Calculated properties

Crystal  Space group  Case  Functional  Remark  Result  lab value
Sc2TeS  P63/mmc  -2.4% biaxial strain in the (0001) plane  DFT-LDA  -  volume 19.0 Å³ per atom  -
MgV2S2O4  C2/m  -  GGA-PBEsol  -  mean electron effective mass 1.88 electron masses  -
O$_6$SrW$_2$  C2/m, #12  -  HISS+SOC  without LO-TO splitting  highest zone-center phonon frequency 822 cm⁻¹  -
Co$_2$CuO$_4$Sr  P4/mmm, #123  -  SevenNet-l3i5 (machine-learned potential)  doubtful: the cell and its end members may not have kept one structure  energy of mixing from SrCu3O4 and SrCo3O4 in the P4/mmm structure 41.42 meV/atom  -
Zr3Mo  Cmmm  on the lattice of Ta3Mo  HSE  -  computed band gap 0.00 eV  -
AlScZn$_2$  P4/mmm, #123  on the lattice of ScZn2Ga  GGA-PBEsol  -  resistivity times mean free path, ρλ (in the basal plane) 9.051 10⁻¹⁶ Ω m²; resistivity times mean free path, ρλ (along c) 8.374 10⁻¹⁶ Ω m²  -
CdHg$_4$Se$_2$Te$_3$  Imm2, #44  -  DFT-LDA  -  computed band gap 0.00 eV  -
BiSb$_3$Te$_6$  Cm, #8  -  r2SCAN+D3(BJ)  -  formation energy -0.14 eV per atom  -
manganese(II) oxide  R3m, #160  -  DFT-LDA  -  largest spin moment on one atom 3.834 μB  MnO (Fm-3m): ordered moment = 5 μB (for Mn, neutron diffraction)
half-Heusler GeIrTa  -  -  GGA-PBEsol  without LO-TO splitting  highest zone-center phonon frequency 210 cm⁻¹  -
BeMg$_3$STe$_3$  R3m, #160  -  HSE  -  computed smallest direct gap 2.681 eV; hole mass (harmonic mean over directions) 0.547 m_e; shear modulus (Hill average) 19.46 GPa; Young's modulus (Hill average) 51.25 GPa; elastic constant C11 77.21 GPa; elastic constant C12 37.20 GPa  -
In7Sn2  P-31m  +0.8% biaxial strain in the (11-20) plane  r2SCAN+SOC  -  computed band gap 0.00 eV  -
Ge$_3$Se$_2$Te  C2/c, #15  -  r²SCAN  doubtful: the gap is so narrow that the bands may be inverted  mean electron effective mass 0.13 electron masses  -
CNVZr$_3$  Imm2, #44  -  HSE  -  formation energy -0.89 eV per atom  -
SrMn2Bi2  I4/mmm  at 0.5 GPa  MS-PBEl  -  net magnetic moment 0.00 μB per atom  -
BaBi$_2$Cu$_2$La  P$\bar{3}$m1, #164  -  SevenNet-0 (machine-learned potential)  without LO-TO splitting  highest zone-center phonon frequency 133 cm⁻¹  -
MgYLa2O  P4/mmm  -  MACE-MPA-0 (machine-learned potential)  without LO-TO splitting  highest zone-center phonon frequency 336 cm⁻¹  -
Al$_4$As$_4$InSb  I$\bar{4}$m2, #119  -  PET-MAD-S 1.6 (machine-learned potential)  -  volume 25.2 Å³ per atom  -
AlBiTeZn  R3m, #160  on the lattice of ZnAlSbTe  r²SCAN  -  mean distance to the nearest neighbour 2.649 Å; mean distance from the Bi site to its 4 nearest neighbours 2.670 Å  -
Sr3BiBr3  Pm-3m  -  PET-MAD-S 1.6 (machine-learned potential)  -  bulk modulus 28 GPa  -
Al$_3$GaInP$_5$  R3m, #160  -  r2SCAN+D3(BJ)  doubtful: it includes the strain energy of another functional's geometry  formation energy -0.59 eV per atom  -
BCoPtY$_2$  P4/mmm, #123  -  MS-PBEl  -  density of states within about 0.2 eV of the Fermi level 0.642 states/eV per atom  -
H$_2$S$_3$SeY$_2$  Pm, #6  -  PET-OMat-S+D3(BJ) (machine-learned potential)  without LO-TO splitting  highest zone-center phonon frequency 2572 cm⁻¹  -
C$_2$GeSi$_7$  R3m, #160  at 6 GPa  r²SCAN  -  change in volume -4.985 %  -
CsLiCdSe2  I-4m2  -  MACE-MPA-0+D3(BJ) (machine-learned potential)  without LO-TO splitting  highest zone-center phonon frequency 312 cm⁻¹  -
AsN$_6$Sb  R3, #146  +1% uniaxial strain along [11-20]  GGA-PBEsol  -  energy relative to the unstrained cell 0.280 meV/atom; uniaxial stress, positive in tension 0.768 GPa  -
NbTa$_3$  P4/mmm, #123  -  DFT-LDA  -  density of states within about 0.2 eV of the Fermi level 1.362 states/eV per atom; mean Fermi velocity 5.263 10⁵ m/s; shear modulus (Hill average) 60.89 GPa; Young's modulus (Hill average) 166.6 GPa; elastic constant C11 288.4 GPa; elastic constant C12 175.5 GPa  -
Ca$_2$S$_3$Sr  P$\bar{3}$m1, #164  -  GGA-PBEsol  -  formation energy -2.19 eV per atom  -
CSbTi$_2$  R$\bar{3}$m, #166  -  DFT-LDA  -  formation energy -0.74 eV per atom  -
AuV$_2$  C2/m, #12  -0.8% uniaxial strain along [001]  r²SCAN  -  density of states within about 0.2 eV of the Fermi level 0.946 states/eV per atom; energy relative to the unstrained cell 0.326 meV/atom; uniaxial stress, positive in tension -0.817 GPa  -
gallium(III) selenide  I4$_1$md, #109  -1.2% biaxial strain in the (001) plane  evGW0@r2SCAN  -  computed band gap 3.34 eV  unstrained Ga2Se3 (β, Cc): band gap = 1.96 eV (300 K, indirect, electroabsorption)
fluorite-type PtSn$_2$  -  +1.2% biaxial strain in the (110) plane  HSE  -  computed band gap 0.00 eV  -